First-principles data

- kesterite Ag₂ZnGeS₄ in I4̄: derived from a search for surface states (r2SCAN) (remark: may differ on a face or cut of like energy; a learned potential puts a cut that couldn't be used 0.11 J/m² lower) semi-local surface gap normalised to the bulk value, E$_{g}$,surf/E$_{g}$,bulk 78 %